{"compound": "the reaction AlH(CH3)2Cl* + RuCl3* → Ru(CH3)Cl3* + AlH(CH3)Cl* on Al/Ru-terminated RuAl(110)", "method": "RPBE//rev-vdW-DF2", "remark": "this method puts whole depositions too far uphill", "ΔrE for separately adsorbed species [eV]": -1.38}
{"compound": "reaction Al(CH3)3* → Al(CH3)2* + CH3* on Al/Ni-terminated NiAl(110) precovered with 2.4 dmap per nm²", "system": "1.64 nm² cell, dmap: 1-dimethylamino-2-propoxide", "method": "rev-vdW-DF2", "remark": "this method puts whole depositions too far uphill; the layer rearranges into a higher form than its reference, and a lower one may exist; the layer rearranges into a lower form than its reference; the layer has a lower arrangement that the search missed", "ΔrE for separately adsorbed species [eV]": -0.31}
{"compound": "the reaction Ir(cod)(Cp)* + O* → Ir(cyclo[CCH2CH2CHCHCH2CH2CH])(Cp)* + OH* on Ir(100)", "system": "cod: 1,5-cyclooctadiene", "method": "optB88-vdW//rev-vdW-DF2", "remark": "this method puts whole depositions too far uphill; an adsorbate's ring lies on the surface, and has nearly left its metal", "ΔrE for separately adsorbed species [eV]": -3.23}